Calculated properties

* hydrogen interstitial (H_i) in the vicinity of the monolayer MoS2/a-SiO2 interface, 0.4 Å into the monolayer MoS2 from interface 1, bonded to 1 O at charge +1, bonded to 1 H at charge -1: HSE06+D3(BJ) (remark: one site in one model; a metastable level; includes a wider rearrangement of the stack; its depth differs with its charge; this method missed its lab check; includes rebonding) vertical charge transition level (0 → +1, at the charge-0 geometry) above the valence band edge of monolayer MoS2 0.59 eV, lattice relaxation energy following the vertical 0 → +1 transition 1.23 eV, 1D configuration coordinate offset ΔQ, charge states +1/0 4.9 amu^½ Å
* MgO (Fm-3m), Ga on Mg's site next to Li on Mg's site, charge -1, spin 1/2, about C2v symmetry, nucleus: O with 5 Mg at 2.05 to 2.12 Å and 1 Ga at 2.18 Å, 2.18 Å from the atom with the most spin, mean of 2 alike: HSE06 (remark: this charge is never the stable one) ¹⁷O Fermi contact term -121 MHz, A_dip(¹⁷O) (A∥ = A_iso + 2A_dip) -10.6 MHz, ¹⁷O quadrupole coupling constant -1.08 MHz, asymmetry parameter of the electric-field-gradient (EFG) tensor 0.01, N↑ − N↓ in the atom's Voronoi cell 0.075 electrons, site-projected net spin of s character (PAW sphere) 0.013 electrons
* the reaction Ru(CH2CHCHCH2)(PhEt)* → Ru(CH2CHCHCH2)* + PhEt* on Ru(0001) precovered with 0.6 PhEt per nm², 1.59 nm² cell, PhEt: ethylbenzene: optB88-vdW//rev-vdW-DF2 (remark: the same calculation in rev-vdW-DF2 missed its lab check on clean surfaces' barriers; the top lies below the separated reactants or products) transition-state level on the energy profile, with the gas-phase reactant as zero -3.20 eV
* heterostructure of monolayer BN on polar monolayer CuBiP2Se6, √7×√7 on 1×1 cells, rotated by 19°, the polar layer strained to fit, the polar layer's dipole towards BN, which lies on its side with the Cu: optB86b-vdW (remark: not checked against measurements; sensitive to the choice of valence shells) energy per unit area required to separate the layers 19.30 meV/Å², vdW gap d_vdW (atomic plane to atomic plane) 3.410 Å
* N2H4* → NH2NH* + H* on Rh(111) precovered with 3.0 PF3/nm², 1.01 nm² cell: harmonic transition-state theory on r2SCAN+rVV10//rev-vdW-DF2 (remark: the same calculation in rev-vdW-DF2 missed its lab check on clean surfaces' barriers; the slab's lower magnetic state isn't used) decadic logarithm of the forward rate coefficient in s⁻¹ at 200 °C 4.4, decadic logarithm of the forward rate coefficient in s⁻¹ at 300 °C 5.9, decadic logarithm of the forward rate coefficient in s⁻¹ at 400 °C 7.0, 300 °C reverse rate constant per site at unit coverages, log10(k/s⁻¹) 1.9
* an O vacancy with added 2 F near the interface of SiO2 on 4H-SiC(11-20), 0.6 Å into the amorphous SiO2 from interface 1: r²SCAN (remark: one site in one model; includes a wider rearrangement of the stack; its rebonding leaves an atom further out short of a bond; not checked against measurements) energy required to remove 2 F as free atoms, with the charge staying at +1 8.45 eV
* surface step AlH(CH3)2(ads) → AlH(CH3)(ads) + CH3(ads) on Al/Sc-terminated Al3Sc(111) with a preadsorbed N(CH3)2 coverage of 4.3 nm⁻², 1.16 nm² cell: optB88-vdW//rev-vdW-DF2 (remark: the same calculation in rev-vdW-DF2 missed its lab check on clean surfaces' barriers; the barrier may be far too high, as the path may not begin at the reactant's lowest pose; the surface itself rearranges) forward activation barrier from the adsorbed reactant 1.53 eV, transition-state level on the energy profile, with the gas-phase reactant as zero -0.16 eV
* bare, unpassivated (100) TiN, surface Ti atom (bonded to 5 N, and to N of the adsorbate; 0.4 Å above the adsorbate-free surface's top heavy atom) beside intact adsorbed NH, coverage 0.86 per nm²: RPBE ΔSCF on r2SCAN+rVV10 geometries (remark: its lab check passed, but had no case like this; a bond of the surface opens) Ti 2p3/2 relative binding energy (substrate line set to zero) 0.28 eV
* gaseous BH(NEtMe), name: (ethylmethylamido)hydridoboron: G0W0@ωB97X-D3(BJ)//ωB97X-D3(BJ) (remark: not checked against measurements) EB of occupied level 7 (numbered from the HOMO, degenerate levels grouped) 13.6 eV, EB of occupied level 8 (numbered from the HOMO, degenerate levels grouped) 14.1 eV, EB of occupied level 9 (numbered from the HOMO, degenerate levels grouped) 14.4 eV, EB of occupied level 10 (numbered from the HOMO, degenerate levels grouped) 15.1 eV, EB of occupied level 11 (numbered from the HOMO, degenerate levels grouped) 15.5 eV, EB of occupied level 12 (numbered from the HOMO, degenerate levels grouped) 16.3 eV
* surface reaction SiBr2Cl2* → SiBr2Cl* + Cl* over ZrSi2(021), Si-terminated, axes c < a < b: rev-vdW-DF2 (remark: not checked against measurements) ΔrE for separately adsorbed species -1.71 eV
* ceria (CeO2), point defect B_i: DD-RSH-CAM (remark: a lower state may be missing; a further charge may be stable; this method missed its lab check) highest stable charge q 3 e, minimum stable charge state 0.00 e
* transition state of the gas-phase ligand exchange Cu(P(CH3)3)(acac) + Al(CH3)3 → Cu(P(CH3)3)(CH3) + Al(acac)(CH3)2, singlet path; acac: acetylacetonate: ωB97X-D3(BJ) distance between the Cu and O atoms of the bond being broken 2.86 Å, MBO(Cu–O) for the breaking bond 0.00, distance between the Al and C atoms of the bond being broken 2.37 Å, MBO(Al–C) for the breaking bond 0.39, d(Cu–C) of the forming bond 1.95 Å, MBO(Cu···C) for the bond being formed 0.90